Calculated properties

[r2SCAN+D4] cubic Laves phase HfZn2: total magnetic moment per atom = 0.34 μB/atom
[r2SCAN-L] monoclinic CrF2 [P21/c, monoclinic] (remark: in its own antiferromagnetic order): total magnetic moment per atom = 0.00 μB/atom
[r2SCAN] higher manganese silicide Mn15Si26 (remark: in its own antiferromagnetic order): total magnetic moment per atom = 0.00 μB/atom
[r2SCANh] orthorhombic VAu2 [Cmcm, orthorhombic] (remark: in its own antiferromagnetic order): total magnetic moment per atom = 0.00 μB/atom